{"formula": "VTi₂Si₂C₅", "sg": "P3m1", "xc": "HSE", "remark": "doubtful", "mean atomic volume [Å³ per atom]": 11.5}
{"formula": "Ta₄Ge₃P", "sg": "R3̄m", "xc": "HSE", "mean atomic volume [Å³ per atom]": 17.3}